Calculated properties

| crystal | case | theory | remark | IR intensity per cell with the field normal to the surface [km/mol] |
|---|---|---|---|---|
| α-cristobalite SiO2(101) with 4.9 NH2 per nm² | band of the rock of NH2 bonded to Si (mixed with the Si-N stretch of NH2 bonded to Si; motion of the slab's own bonds; 8 modes per cell) at the reacting site before the step N-H* + HfCl4 → N-HfCl3* + HCl, 1.6 nm² cell | r2SCAN+rVV10 | not checked against measurements; one of several forms of this termination | 26 |
| clean Si(111)-2×2 with adatoms | band of the umbrella of SiH3 bonded to Si (2 modes per cell) at the reacting site after the step Si2H6(g) → SiH3* + SiH3* (at an adatom and the nearest rest atom (bare Si and bare Si)), 1.5 nm² cell | r2SCAN+rVV10 | not checked against measurements; this method's intensities are noisy on Si and Ge, and weak ones by twofold or more; the product may have lower forms | 270 |